Calculated properties

Q: What does r2SCAN+U give for Sn₂MnSr₃O₉ (P-3m1)?
A: The effective hole mass parallel to the ab plane is 2.0 m_0 and the effective mass of holes in the c direction is 2.0 m_0.

Task: estimate the r2SCAN+U shifted to the HSE06 gap result for CoRb₃O₄ (Imm2).
Answer: refractive index in the long-wavelength limit 1.82, ion-clamped dielectric constant 3.31, n(589 nm) 1.91, double refraction at long wavelengths 0.011, Δn(589 nm) 0.012 and Abbe number 9.9

Q: What does r2SCAN+U give for NpBaNaBr₆ (P-31c)?
A: The E_VBM − E_VBM(opposite spin) is 1.54 eV and the absolute difference between majority- and minority-spin CBM energies is 0.78 eV.

Task: estimate the r2SCAN+rVV10 result for Y₈AsP₃Te₃ (R-3m).
Answer: plasma energy ħω_p 2.65 eV, root-mean-square Fermi velocity 3.90 ×10⁵ m/s, figure of merit ρ_0λ 30.9 ×10⁻¹⁶ Ω m², smallest principal plasma frequency 1.75 eV, maximum plasma frequency 3.01 eV and ρλ along the most favorable axis 24.5 ×10⁻¹⁶ Ω m²